Simulation summary

Task: estimate the PET-MAD-S 1.6 (machine-learned potential) result for AlB2N2P (I-4m2) (remark: without LO-TO splitting).
Answer: highest-frequency Γ mode without LO–TO splitting 947 1/cm